Calculated properties

Formula & System & Theory & Remark & Result \\
\hline
Cu substituting for one Ru atom at a depth of 2.3 Å in Ru(10-11) & - & RPBE on rescaled rev-vdW-DF2 geometries & the same calculation in rev-vdW-DF2 missed its lab check on pure metals & energy to replace one ruthenium atom with copper using the elemental solids as reservoirs 1.07 eV; segregation energy E$_{seg}$ with respect to the same type of site at a depth of 4.4 Å (negative if this site is favoured) 0.24 eV \\
hydroxylated monoclinic HfO2(-111), with 2.3 terminal OH, 2.3 bridging OH and 2.3 H2O per nm² & O atom (bonded to Ru, and to Hf of the surface) of intact adsorbed RuO4, coverage 0.76 per nm² & PBEsol ΔSCF on r2SCAN+rVV10 geometries & not checked against measurements; a bond of the surface opens; less sure, as electrons probably drifted into a level that the hole pulls down & E$_B$(O 1s) − E$_B$(O 1s, O bonded to Ru in RuO$_4$ gas) -4.10 eV \\